Simulation summary

InGaZnO4 with an amorphous structure, O atom (bonded to 2 In and 1 Ga; to 2 In and 2 Ga without the defect; 2.08 Å from the defect) at interstitial H (charge -1; as a hydroxyl; nearest metals Ga at 2.5 Å, Ga at 2.7 Å, In at 2.7 Å, Zn at 2.7 Å and Ga at 2.8 Å); LAK on r²SCAN geometries (remark: such values missed their lab check; a learned potential made the glass; it may ionize in a larger cell; metals trap two of the electrons, and in HSE06 such forms are almost never as stable as charge +1; includes a lasting rearrangement of the glass); quadrupole coupling C_Q of ¹⁷O -4.23 MHz